DFT results

Au2Sb in C2/m, #12 | r²SCAN | nearest neighbours (Au–Sb): 2.72 Å
Sc3Zn2Al in Cmmm, #65 | r²SCAN | nearest neighbours (Sc–Zn): 2.86 Å | nearest neighbours (Sc–Al): 2.90 Å
CaAu2Al3 in C2/m | r²SCAN | nearest neighbours (Au–Al): 2.48 Å | nearest neighbours (Ca–Al): 3.13 Å
Ba2Cu2As3 in Cmcm, #63 | r²SCAN+rVV10 | nearest neighbours (Cu–As): 2.32 Å | nearest neighbours (Ba–As): 3.37 Å
Sr7EuIr2O12 in R32, #155 | r²SCAN | nearest neighbours (Ir–O): 2.06 Å | nearest neighbours (Eu–O): 2.36 Å | nearest neighbours (Sr–O): 2.44 Å
Lu2Ru3Si5 in P4/mnc, #128 | r²SCAN | nearest neighbours (Ru–Si): 2.38 Å | nearest neighbours (Lu–Si): 2.78 Å
CaCuMgF6 in C2/c, #15 | r²SCAN+U | nearest neighbours (Cu–F): 1.91 Å | nearest neighbours (Mg–F): 1.96 Å | nearest neighbours (Ca–F): 2.26 Å
ScHf2Zr3N6 in C2/m | r²SCAN | nearest neighbours (Hf–N): 2.24 Å | nearest neighbours (Sc–N): 2.24 Å | nearest neighbours (Zr–N): 2.29 Å
Ca3YZr2As6 in C2/m, #12 | r²SCAN | nearest neighbours (Zr–As): 2.76 Å | nearest neighbours (Y–As): 2.87 Å | nearest neighbours (Ca–As): 2.91 Å
BaCu3Ge2 in C2/m, #12 | r²SCAN | nearest neighbours (Cu–Ge): 2.38 Å | nearest neighbours (Ba–Ge): 3.33 Å
Hf4C2BiP in P-6m2 | r²SCAN | nearest neighbours (Hf–C): 2.29 Å | nearest neighbours (Hf–P): 2.64 Å | nearest neighbours (Hf–Bi): 3.12 Å
NbMnRu2 in P4/mmm, #123 | r²SCAN | nearest neighbours (Mn–Ru): 2.67 Å | nearest neighbours (Nb–Ru): 2.67 Å
C12H15ClO3 in P21, #4 | r²SCAN+rVV10 | nearest neighbours (H–O): 1.02 Å | nearest neighbours (C–H): 1.08 Å | nearest neighbours (C–O): 1.21 Å | nearest neighbours (C–C): 1.49 Å | nearest neighbours (C–Cl): 1.78 Å
VNi2P3 in Pmc21, #26 | r²SCAN | nearest neighbours (Ni–P): 2.20 Å | nearest neighbours (V–P): 2.40 Å
Bi6O8F in R-3 | r²SCAN | nearest neighbours (Bi–O): 2.24 Å | nearest neighbours (Bi–F): 2.88 Å
Mg2TiFeRh4 in P4/mmm, #123 | r²SCAN | nearest neighbours (Fe–Rh): 2.63 Å | nearest neighbours (Mg–Rh): 2.63 Å | nearest neighbours (Ti–Rh): 2.65 Å
Zr2GeSiSe2 in P-4m2, #115 | r²SCAN | nearest neighbours (Ge–Si): 2.59 Å | nearest neighbours (Zr–Se): 2.78 Å
Mg2NbRh5B2 in P4/mbm, #127 | r²SCAN | nearest neighbours (Rh–B): 2.17 Å | nearest neighbours (Nb–Rh): 2.64 Å | nearest neighbours (Mg–B): 2.71 Å
Sc2SeO6 in P321 | r²SCAN | nearest neighbours (Se–O): 1.79 Å | nearest neighbours (Sc–O): 2.05 Å
Mn4FeC2 in C2, #5 | r²SCAN | nearest neighbours (Mn–C): 2.00 Å | nearest neighbours (Fe–C): 2.02 Å
SrBiMn2O6 in I4mm, #107 | r²SCAN+U | nearest neighbours (Mn–O): 1.90 Å | nearest neighbours (Bi–O): 2.33 Å | nearest neighbours (Sr–O): 2.69 Å
La2Rh3Ge in R-3m, #166 | r²SCAN | nearest neighbours (Rh–Ge): 2.60 Å | nearest neighbours (La–Rh): 2.93 Å
Sc3Au in Immm | r²SCAN | nearest neighbours (Sc–Au): 2.83 Å
Ba2ScGaS5 in Cmc21, #36 | r²SCAN+rVV10 | nearest neighbours (Ga–S): 2.22 Å | nearest neighbours (Sc–S): 2.45 Å | nearest neighbours (Ba–S): 3.09 Å